With LDA, we obtain for Au1 Li2 S2 Se2 Ta1 (Fmm2) (on the lattice of Li2AgTaSe2S2) a theoretical E_gap of 0.41 eV.